DFT results

crystal & space group & system & method & remark & result \\
\hline
Ca7Ag24CuF48 & Cmm2 & - & DFT-HSE06 & - & computed bandgap 0.32 eV \\
BiSbSe2S2 & Cmc21 & - & r2SCAN+rVV10 & - & formation energy per atom -0.30 eV per atom \\
La5Ni3Ga2Si3BrF & R3m & - & r2SCAN+rVV10 & - & area-weighted mean surface energy from the Wulff construction 0.72 J/m²; percentage of total facet area from the dominant form in the equilibrium morphology 61 %; flatness of the Wulff construction 3.15; elongation of the crystal's equilibrium form 1; Wulff shape sphericity Ψ 0.74; nanoparticle formation energy (size 5 nm) -1.049 eV per atom \\
CaAuSb & P63mc & - & DFT-r2SCAN & - & formation energy per atom -0.92 eV per atom \\
TaWFeCoGeSi & P1 & - & DFT-r2SCAN & - & density ρ 11.03 g/cm³; cohesive energy per atom 5.92 eV per atom \\
Sn$_{3}$Ac & No. 194 & (10-12) slab & DFT-r2SCAN & - & electron work function 3.51 eV \\
RuLa$_{2}$Si$_{3}$ & No. 191 & - & DFT-r2SCAN & - & mean energy for a set of vacant lattice sites 2.07 eV \\
TaSi$_{2}$N$_{4}$ & No. 194 & - & DFT-r2SCAN & - & computed direct band gap 0.52 eV \\
HfY$_{8}$N$_{8}$F$_{2}$ & No. 12 & - & r2SCAN+rVV10 & - & formation energy per atom -2.35 eV per atom \\
Cd$_{3}$MgCa$_{8}$As$_{4}$Te$_{6}$ & No. 164 & - & DFT-HSE06 & - & computed bandgap 1.79 eV \\
Bi$_{2}$Ca$_{4}$O & No. 62 & - & DFT-r2SCAN & - & density ρ 4.98 g/cm³; formation energy with respect to competing phases 42 meV per atom; cohesive energy per atom 3.94 eV per atom \\
Zr$_{4}$ZnSr$_{23}$O$_{32}$ & No. 8 & - & PBE0 & - & total magnetic moment per atom 0.00 Bohr magnetons per atom \\
Fe$_{2}$HfB$_{4}$ & No. 71 & - & DFT-r2SCAN & the magnetic order is undecided & highest magnetic moment on any atom 2.50 Bohr magnetons; volume magnetization μ$_{0M}$ 0.90 T; magnitude of the spin polarization at the Fermi level 7 %; magnetic energy difference ΔE = E$_{other}$ − E$_{FM}$ (lowest-energy other order) 3 meV per magnetic atom \\
CoCaO$_{2}$ & No. 166 & - & DFT-r2SCAN & - & formation energy per atom -2.09 eV per atom \\
Cr$_{2}$Ti$_{3}$Si$_{3}$ & No. 193 & - & DFT-r2SCAN & - & mean energy for a set of vacant lattice sites 2.28 eV \\
NiZnGeO$_{4}$ & No. 91 & - & r2SCAN+U & - & highest magnetic moment on any atom 1.68 Bohr magnetons; volume magnetization μ$_{0M}$ 0.00 T; magnetic energy difference ΔE = E$_{other}$ − E$_{FM}$ (lowest-energy other order) -3 meV per magnetic atom \\